Sn₄S₅Te₃ (space group Pm), S_Te⁰ defect (site 2 of 3), 24-atom simulation cell, with respect to the elemental phases | MACE-MPA-0 (machine-learned potential) (remark: doubtful: it includes the strain energy of another functional's geometry) | defect formation enthalpy ΔH_f: -0.49 eV
Ca₂Pt₇GaSi₃ (space group I-4m2) | MS-B86bl | electronic DOS in a window of about ±0.4 eV centered on the Fermi energy: 0.275 states/eV per atom